{"compound": "In₇V₄Se₁₄", "space_group": "P3, no. 143", "system": "double counting: fixed, bands: pbesol, kelvin: 600", "method": "PBEsol+DMFT at 600 K with a fixed double counting, paramagnetic", "paramagnet's gap by DMFT [eV]": 0.0, "mass enhancement by DMFT": 2.30, "electronic heat capacity coefficient γ by DMFT, per formula unit [mJ/(mol K²)]": 119.9, "paramagnet's largest lasting local moment along one axis by DMFT [μB]": 1.23, "largest instantaneous local moment along one axis by DMFT [μB]": 2.12}
{"compound": "La₃MnN₅", "space_group": "I4/mcm, no. 140", "system": "double counting: fixed, bands: pbesol, kelvin: 600", "method": "PBEsol+DMFT at 600 K with a fixed double counting, paramagnetic", "paramagnet's gap by DMFT [eV]": 0.0, "mass enhancement by DMFT": 1.47, "electronic heat capacity coefficient γ by DMFT, per formula unit [mJ/(mol K²)]": 23.7, "paramagnet's largest lasting local moment along one axis by DMFT [μB]": 0.67, "largest instantaneous local moment along one axis by DMFT [μB]": 1.89}
{"compound": "TaNb₇Mn₁₆Sn₈", "space_group": "Fm3̄m, no. 225", "system": "double counting: fixed, bands: pbesol, kelvin: 600", "method": "PBEsol+DMFT at 600 K with a fixed double counting, paramagnetic", "paramagnet's gap by DMFT [eV]": 0.0, "paramagnet's largest lasting local moment along one axis by DMFT [μB]": 2.17, "largest instantaneous local moment along one axis by DMFT [μB]": 2.81}
{"compound": "CoNi₆Ga", "space_group": "P4/mmm, no. 123", "method": "PBEsol+DMFT at 600 K with a fixed double counting, paramagnetic", "paramagnet's gap by DMFT [eV]": 0.0, "mass enhancement by DMFT": 2.71, "electronic heat capacity coefficient γ by DMFT, per formula unit [mJ/(mol K²)]": 155.0, "largest instantaneous local moment along one axis by DMFT [μB]": 1.78, "paramagnet's largest lasting local moment along one axis by DMFT [μB]": 1.36}
{"compound": "FePd₂Ge₃", "space_group": "Pnma, no. 62", "system": "double counting: fixed, bands: r2scan, kelvin: 600", "method": "r2SCAN+DMFT at 600 K with a fixed double counting, paramagnetic", "paramagnet's gap by DMFT [eV]": 0.0, "paramagnet's largest lasting local moment along one axis by DMFT [μB]": 0.82, "largest instantaneous local moment along one axis by DMFT [μB]": 1.88}
{"compound": "D022 titanium trialuminide", "experiment": "TiAl3 (phase not stated): band gap 0 eV (metallic, no gap)", "method": "r2SCAN+DMFT at 600 K with a fixed double counting, paramagnetic", "paramagnet's gap by DMFT [eV]": 0.0, "mass enhancement by DMFT": 1.10, "largest instantaneous local moment along one axis by DMFT [μB]": 1.65, "paramagnet's largest lasting local moment along one axis by DMFT [μB]": 0.10}
{"compound": "WMn₂", "space_group": "P6₃/mmc, no. 194", "method": "PBEsol+DMFT at 600 K with a fixed double counting, paramagnetic", "paramagnet's gap by DMFT [eV]": 0.0, "mass enhancement by DMFT": 1.55, "electronic heat capacity coefficient γ by DMFT, per formula unit [mJ/(mol K²)]": 13.4, "largest instantaneous local moment along one axis by DMFT [μB]": 2.16, "lasting local moment by DMFT [μB]": 0.67}
{"compound": "TiPdAuIn", "space_group": "F4̄3m, no. 216", "system": "double counting: fixed, bands: r2scan, kelvin: 600", "method": "r2SCAN+DMFT at 600 K with a fixed double counting, paramagnetic", "paramagnet's gap by DMFT [eV]": 0.0, "mass enhancement by DMFT": 1.22, "electronic heat capacity coefficient γ by DMFT, per formula unit [mJ/(mol K²)]": 5.7, "paramagnet's largest lasting local moment along one axis by DMFT [μB]": 0.21, "largest instantaneous local moment along one axis by DMFT [μB]": 1.61}
{"compound": "Sr₂La₃Cr₂Ti₂N₁₀", "space_group": "I4/mmm, no. 139", "system": "double counting: fixed, bands: pbesol, kelvin: 600", "method": "PBEsol+DMFT at 600 K with a fixed double counting, paramagnetic", "paramagnet's gap by DMFT [eV]": 0.0, "mass enhancement by DMFT": 1.65, "electronic heat capacity coefficient γ by DMFT, per formula unit [mJ/(mol K²)]": 33.4, "paramagnet's largest lasting local moment along one axis by DMFT [μB]": 0.83, "largest instantaneous local moment along one axis by DMFT [μB]": 2.00}
{"compound": "Ni₃Pd₁₃Te₂", "space_group": "C2/m, no. 12", "method": "r2SCAN+DMFT at 600 K with a fixed double counting, paramagnetic", "paramagnet's gap by DMFT [eV]": 0.0, "largest instantaneous local moment along one axis by DMFT [μB]": 1.07, "paramagnet's largest lasting local moment along one axis by DMFT [μB]": 0.67}
{"compound": "Ti₄Fe₃CoSb₄", "space_group": "P4̄3m, no. 215", "system": "double counting: fixed, bands: pbesol, kelvin: 600", "method": "PBEsol+DMFT at 600 K with a fixed double counting, paramagnetic", "paramagnet's gap by DMFT [eV]": 0.0, "mass enhancement by DMFT": 1.89, "electronic heat capacity coefficient γ by DMFT, per formula unit [mJ/(mol K²)]": 101.8, "paramagnet's largest lasting local moment along one axis by DMFT [μB]": 0.95, "largest instantaneous local moment along one axis by DMFT [μB]": 1.86}
{"compound": "TaVRu₂", "space_group": "Fm3̄m, no. 225", "system": "double counting: fixed, bands: r2scan, kelvin: 600", "method": "r2SCAN+DMFT at 600 K with a fixed double counting, paramagnetic", "paramagnet's gap by DMFT [eV]": 0.0, "mass enhancement by DMFT": 1.50, "electronic heat capacity coefficient γ by DMFT, per formula unit [mJ/(mol K²)]": 21.9, "paramagnet's largest lasting local moment along one axis by DMFT [μB]": 0.90, "largest instantaneous local moment along one axis by DMFT [μB]": 2.04}